Computed values

Calculations on HfCl4 adsorbed on a full inhibitor layer of 1,2,4-triazole (bound by triazole → C2H2N3* + ½ H2; 5.4 per nm²), less one molecule per cell, on bare Cu(111) (1.48 nm² cell) with r2SCAN+rVV10 (remark: the inhibitors move aside, over an unknown barrier) yield a minimum Cl(molecule)–Cu(surface) distance of 2.43 angstrom, a d(Hf_mol···N_inh), shortest of 2.33 angstrom, a h(Hf) of the precursor above the uppermost heavy atom of the unperturbed layer of 0.8 angstrom and a Bader charge of the adsorbate of -0.01 e.